Simulation summary

amorphous InGaZnO$_4$ quenched at 3 K/ps, O atom (bonded to 2 In and 1 Ga; to 2 In, 1 Ga and 1 Zn without the defect; 2.46 Å from the defect) at an O vacancy holding one H (charge +1; as H on metal; the missing O was bonded to 2 In, 1 Ga and 1 Zn; nearest metals In at 2.1 Å, Zn at 2.2 Å, Ga at 2.2 Å, In at 2.8 Å and Ga at 3.3 Å) by r2SCAN meta-GGA (remark: not checked against measurements; a learned potential made the glass; includes a lasting rearrangement of the glass; without the cell's charged background, about 0.2 eV higher per unit of positive charge; with the core hole its sign may differ) -> ΔE$_B$(O 1s, initial state) with respect to the pristine-film O average -0.68 eV, initial-state contribution to the O 1s binding energy shift, referenced to the same atom with no defect present -0.17 eV